DFT results

Q: What does PBE give for the (100) surface of HfTiB2 (space group Pmn21) (7.8 Å film)?
A: The work function is 3.79 eV.

Q: What does PBE give for Zn substituting for In (Zn_In) (next to 3 As and 1 Sb) in In2GaAsSb2 (space group P3m1) (1 in 8)?
A: The calculated gap between the highest occupied and lowest unoccupied levels is 0.000 eV.

Q: What does r2SCAN give for F substituting for C in a sheet of C (1 in 32)?
A: The work function is 4.84 eV.

Q: What does RPBE give for a (0 0 1)-oriented surface of rutile hafnium(IV) oxide (space group P42/mnm) (9.6 Å film) (remark: doubtful: it includes the strain energy of another functional's geometry)?
A: The surface energy σ is 1.55 J/m².

Task: estimate the r2SCAN result for a (11-20)-oriented surface of 2H-aluminium nitride (9.4 Å film).
Answer: VBM depth below vacuum 6.06 eV
In the lab, AlN (P63mc) shows an ionisation energy of 9.5 eV (air-exposed epitaxial film, unchanged after sputter and anneal, synchrotron ARUPS).

Q: What does PBEsol give for Bi2SeSI2 (space group Pmc21)?
A: The directionally averaged hole effective mass (harmonic mean) is 1.078 m0.

Task: estimate the PW91 result for the (001) surface of Mo (space group Im-3m) (7.8 Å film) (remark: doubtful: it includes the strain energy of another functional's geometry).
Answer: surface energy σ 3.30 J/m²
In the lab, Mo (bcc, Im-3m) shows a mean surface energy of 2.2 J/m².

Task: estimate the PBEsol result for a (1 0 0)-oriented surface of monoclinic InGaO3 (19.0 Å film).
Answer: calculated minimum direct energy gap 1.807 eV
Experiment gives bulk InGaO3 (β-Ga2O3 type, C2/m) a band gap of 3.3 eV (approximate).

Task: estimate the PBE result for a (1 1 0)-oriented surface of zinc-blende gallium monoarsenide (space group F-43m) (4.1 Å film).
Answer: VBM depth below vacuum 5.22 eV
In experiments on it, the ionisation energy is 5.5 eV (zinc blende, single crystal, (110) face, cleaved in UHV).

Task: estimate the r2SCAN result for a thin film exposing the (010) face of Ni4GeSi (about 10 Å thick (on the ordered crystal's own axes), with Ti for the outermost Ge).
Answer: work function 3.35 eV

Task: estimate the MACE-MPA-0 (machine-learned potential) result for a (1 0 0)-oriented surface of ThCu2Si2 (space group P4/nmm) (4.1 Å film).
Answer: surface energy σ 1.27 J/m²

Q: What does LDA give for the (010) surface of Ga2AlAs3 (space group Imm2) (6.0 Å film) (remark: doubtful: it includes the strain energy of another functional's geometry)?
A: The surface energy σ is 0.83 J/m².